DFT-PBEsol gives cubic ZrN (remark: doubtful) a formation energy from the elements of -2.0 eV/atom. In experiments on it, the formation enthalpy is -87 kcal/mol (298 K).
DFT-PBEsol predicts that trigonal Sc$_5$AlN$_6$ (space group P$\bar{3}$m1) has a formation energy from the elements of -1.9 eV/atom.
DFT-r2SCAN predicts that Ta2AsP (space group P-6m2) has a formation energy from the elements of -0.8 eV/atom.
MACE-MPA-0 (machine-learned potential) predicts that TiNbRh4 (space group F-43m) has a formation energy from the elements of -0.3 eV/atom.
DFT-r2SCAN gives rutile TiO$_2$ (space group P4$_2$/mnm) (remark: doubtful: it includes the strain energy of another functional's geometry) a formation energy from the elements of -3.3 eV/atom. Measurements on TiO2 (P42/mnm) find a formation enthalpy of -3.262 eV/atom (rutile).
DFT-PBE gives trigonal VSnTiSe$_6$ (space group P3m1) (remark: doubtful: it includes the strain energy of another functional's geometry) a formation energy from the elements of -0.6 eV/atom.
PET-MAD-S 1.6 (machine-learned potential) gives monoclinic AlBP$_2$ (space group Cm) a formation energy from the elements of -0.1 eV/atom.
DFT-r2SCAN predicts that orthorhombic InGaSeTe (space group Fmmm) (remark: doubtful: it includes the strain energy of another functional's geometry) has a formation energy from the elements of -0.5 eV/atom.